Simulation summary

| formula | symmetry | system | theory | remark | result |
|---|---|---|---|---|---|
| ZrPtSe₂Te₂ | Pm | atomically thin sheet, 2 layers | GGA-PBE | - | N(E) within ~0.2 eV of EF 0.161 states/eV per atom |
| (0001)-oriented Mn₃Fe₄ surface | R3̄m | 11.2 Å film | GGA-PBEsol | doubtful | N(E) within ~0.2 eV of EF 1.131 states/eV per atom; spin polarization ratio near the Fermi energy 23.66 %; largest atomic spin magnetic moment 2.609 Bohr magnetons |
| IrTe₂ (iridium ditelluride) | C2/m | (001) surface, 8.8 Å film | GGA-PBEsol | - | N(E) within ~0.2 eV of EF 0.315 states/eV per atom |
| (112̄0)-oriented SrMn₂P₂ surface | P3̄m1 | 7.5 Å film | LDA | - | N(E) within ~0.2 eV of EF 0.656 states/eV per atom; spin polarization ratio near the Fermi energy 9.11 %; largest atomic spin magnetic moment 2.425 Bohr magnetons |
| L11 NiCu | - | - | GGA-PBEsol | doubtful | N(E) within ~0.2 eV of EF 0.842 states/eV per atom; spin polarization ratio near the Fermi energy -28.67 % |
| SrLa | - | film with its surfaces parallel to the (112̄0) planes, about 12 Å thick, with Na for the outermost Sr | revPBE | - | N(E) within ~0.2 eV of EF 1.586 states/eV per atom |
| MnP-type nickel germanide | - | - | vdW-DF-cx | - | N(E) within ~0.2 eV of EF 0.315 states/eV per atom |
| CrTe (chromium monotelluride) | Fm3̄m | (001) surface, 14.3 Å film | GGA-PBE | - | N(E) within ~0.2 eV of EF 0.521 states/eV per atom; spin polarization ratio near the Fermi energy 98.76 %; largest atomic spin magnetic moment 3.792 Bohr magnetons |